Computed values

monoclinic Tl₃Y₂BiSe₆ (space group C2/m, monoclinic); r2SCAN with spin–orbit coupling; r2SCAN gap with the coupling: 0.54 eV
orthorhombic Ti₂MnB₂ (space group Immm, orthorhombic); r2SCAN meta-GGA; nearest neighbours (B–B): 1.76 Å; nearest neighbours (Mn–B): 2.13 Å; nearest neighbours (Ti–B): 2.36 Å
hexagonal ZrPd₆Si₄ (space group P6̄m2, hexagonal); r2SCAN meta-GGA; bulk modulus: 185 GPa
tetragonal BaYCo₄P₄ (space group P4/mmm, tetragonal); r2SCAN meta-GGA; band centre from the Fermi level (filled shells, P 3p): -4.62 eV
Ti4MnPd3 (space group P4/mmm); r2SCAN meta-GGA; largest spin moment within a sphere: 0.86 μB
RbPtH2Cl8 (space group P-1); r2SCAN+rVV10; effective density of valence states at 300 K: 4e+20 per cm³; distance to the next valence band of its spin: 0.00 eV; distance to the valence top of the other spin: 0.01 eV
rhombohedral NiCo₃Te₈ (space group R3̄m, rhombohedral); r2SCAN+rVV10; field gradient Vzz (Ni): 1.25 ×10²¹ V/m²; field gradient's asymmetry (Ni): 0.00; quadrupole coupling size (Ni): 4.89 MHz; highest NQR line (Ni): 2.44 MHz; field gradient Vzz (Co): 1.67 ×10²¹ V/m²; field gradient's asymmetry (Co): 0.14
monoclinic NiAu₂Ga₂ (space group P2₁/m, monoclinic); r2SCAN meta-GGA; states at the Fermi level per eV per atom of its element (Ni 3d): 0.54; states at the Fermi level per eV per atom of its element (Au 5d): 0.082; states at the Fermi level per eV per atom of its element (Ga 4s): 0.079; states at the Fermi level per eV per atom of its element (Ga 4p): 0.32